{"compound": "K₂Sn₂O₅", "space_group": "C2/m, No. 12", "method": "DFT-r2SCAN", "mean distance from the Sn site to its 5 nearest neighbours [Å]": 2.033}